DFT results

Formula  Space group  Method  SOC-induced valence-band spin splitting [meV]  Coefficient α of the SOC-induced valence-band spin splitting [eV Å]  Energy separation of the spin-split conduction bands [meV]
Bi2(CO3)3  I213  r2SCAN + spin-orbit coupling  0.00  0.05  160